Calculated properties

At the PBEsol on r2SCAN geometries level, Mn migration by the vacancy mechanism in ZrC (Fm-3m) (on Zr's site, paired with a vacancy of Zr) (remark: not checked against measurements) shows a solute–vacancy binding energy (positive = attractive) of 1.38 eV.
According to PBEsol on r2SCAN geometries, vacancy-mediated migration of nickel in NbN (P-6m2, No. 187) (on Nb's site, paired with a vacancy of Nb) (remark: not checked against measurements) has a solute–vacancy binding energy (positive = attractive) of 0.45 eV.
According to PBEsol on r2SCAN geometries, vacancy-mediated migration of rhodium in Ni2Al3 (P-3m1, No. 164) (on Ni's site, paired with a vacancy of Ni) (remark: not checked against measurements) has a solute–vacancy binding energy (positive = attractive) of 0.05 eV.
According to optB86b-vdW on r2SCAN geometries, nitrogen-vacancy-assisted migration of nitrogen-site tin in TiTaN2 (I4_1/amd, No. 141) (an ordered alloy) (remark: not checked against measurements) has a solute–vacancy binding energy (positive = attractive) of 0.96 eV.
According to r2SCAN meta-GGA, Mn migration by the vacancy mechanism in Ti3SiC2 (P63/mmc) (on Si's site, paired with a vacancy of Si) (remark: not checked against measurements) has a solute–vacancy binding energy (positive = attractive) of -0.04 eV.
At the RPBE on r2SCAN geometries level, vacancy-mediated migration of nickel in V2AlC (P6_3/mmc, No. 194) (on Al's site, paired with a vacancy of Al) (remark: not checked against measurements) shows a solute–vacancy binding energy (positive = attractive) of -0.11 eV.
At the PBEsol on r2SCAN geometries level, vacancy-mediated migration of cadmium in Ti5Si3 (P6_3/mcm, No. 193) (on Ti's site, paired with a vacancy of Ti) (remark: not checked against measurements) shows a solute–vacancy binding energy (positive = attractive) of 0.27 eV.
At the PBEsol on r2SCAN geometries level, vacancy-mediated migration of antimony in TaC (Fm-3m, No. 225) (on C's site, paired with a vacancy of C) (remark: not checked against measurements; may not be converged with the cell's size) shows a solute–vacancy binding energy (positive = attractive) of 0.38 eV.